Calculated properties

r2SCAN run on Ca3Sc2Sn3 (space group P63/mcm, #193), (11-22) face finished: surface energy σ = 0.82 J m⁻²
r2SCAN+rVV10 run on Al2SbAs (space group Pmn21), (130) surface finished: surface energy σ = 0.73 J m⁻²
r2SCAN run on GdRu2Si (space group Cmcm), (151) surface finished: surface energy σ = 1.89 J m⁻²
r2SCAN run on Ge5O14Tl8 (space group R-3c, #167), (01-12) face finished: surface energy σ = 0.35 J m⁻²
r2SCAN run on HfTa (space group Cmmm, #65), (010) face finished: surface energy σ = 1.78 J m⁻²
r2SCAN run on Al2Nb3Ni6 (space group Im-3m, #229), (411) face, no spin finished: surface energy σ = 2.50 J m⁻²
r2SCAN run on AgSTl (space group Pnma, #62), (100) face finished: surface energy σ = 0.22 J m⁻²
r2SCAN run on MgS4Tb2 (space group Fd-3m, #227), (311) face finished: surface energy σ = 0.79 J m⁻²
r2SCAN run on BiSn2Sr (space group R-3m, #166), (10-11) face finished: surface energy σ = 0.44 J m⁻²
r2SCAN run on half-Heusler MgAuSn (space group F-43m), (100) surface finished: surface energy σ = 0.99 J m⁻²
r2SCAN run on CdMgS4Zn2 (space group I-42m, #121), (001) face finished: surface energy σ = 0.70 J m⁻²
r2SCAN run on W24N47Cl (space group P1), (01-1) surface finished: surface energy σ = 1.29 J m⁻²
r2SCAN run on GeN2ScTi2 (space group P63mc, #186), (20-21) face finished: surface energy σ = 1.56 J m⁻²
r2SCAN run on Ta10C9 (space group C2/m), (100) surface finished: surface energy σ = 1.53 J m⁻²
r2SCAN+rVV10 run on Ac2MgHfTe6 (space group P21/c), (120) surface finished: surface energy σ = 0.60 J m⁻²
r2SCAN run on Cd2SnSiP4 (space group I-4), (102) surface finished: surface energy σ = 0.77 J m⁻²
r2SCAN+rVV10 run on HgPSb (space group P3m1, #156), (01-13) face (remark: perhaps lowered by a distortion) finished: surface energy σ = 0.40 J m⁻²
r2SCAN run on Sr2CuVO6 (space group Fm-3m), (210) surface (remark: may be polar) finished: surface energy σ = 1.08 J m⁻²
r2SCAN run on Sc3GaB4 (space group P-6m2), (0001) surface finished: surface energy σ = 1.59 J m⁻²
r2SCAN run on GaKSe2 (space group I4/mcm, #140), (110) face finished: surface energy σ = 0.21 J m⁻²
r2SCAN run on Ge2Rh2Tm3 (space group Pbcm, #57), (210) face finished: surface energy σ = 1.36 J m⁻²
r2SCAN run on CrNaO4Ti (space group P21/c, #14), (010) face finished: surface energy σ = 1.02 J m⁻²
r2SCAN run on RhSe7Y8 (space group Cmmm, #65), (130) face finished: surface energy σ = 0.74 J m⁻²
r2SCAN+rVV10 run on Ca3SiO (space group Pnma), (100) surface finished: surface energy σ = 0.97 J m⁻²
r2SCAN+rVV10 run on Cl2Cs2PdRb2Te2 (space group Pbam, #55), (010) face finished: surface energy σ = 0.40 J m⁻²
r2SCAN+rVV10 run on BaGa4Se7 (space group Pc, #7), (001) face (remark: may be polar) finished: surface energy σ = 0.53 J m⁻²
r2SCAN run on Ni4GeSi (space group Pmn21), (010) surface, no spin finished: surface energy σ = 1.64 J m⁻²
r2SCAN+rVV10 run on La2Th (space group P-3m1, #164), (0001) face finished: surface energy σ = 0.78 J m⁻²
r2SCAN run on tetragonal BCr2, (310) face, no spin finished: surface energy σ = 4.03 J m⁻²
r2SCAN+rVV10 run on CoEr3I3 (space group P21/m, #11), (10-2) face, no spin finished: surface energy σ = 0.26 J m⁻²
r2SCAN run on ScZr7Al6 (space group P-6m2), (20-21) surface finished: surface energy σ = 1.90 J m⁻²
r2SCAN run on As2NbNi4 (space group P42/mnm, #136), (221) face, no spin finished: surface energy σ = 1.57 J m⁻²